r²SCAN+rVV10 run on Cs4K3NaCl8 in R-3m finished: volume per atom = 34.2 Å3/atom